Simulation summary

| crystal | method | interface energy [J/m²] |
|---|---|---|
| Zr5Ge3 on BeTe(001) | DFT-r2SCAN | 0.59 |
| PtCoO<sub>2</sub>/β-Ga<sub>2</sub>O<sub>3</sub>(010) | DFT-r2SCAN | 0.65 |
| HfSn/AlGaAs<sub>2</sub>(110) | DFT-r2SCAN | 0.36 |
| CoSi<sub>2</sub>/Si(110), with Pt segregation | DFT-r2SCAN | 0.44 |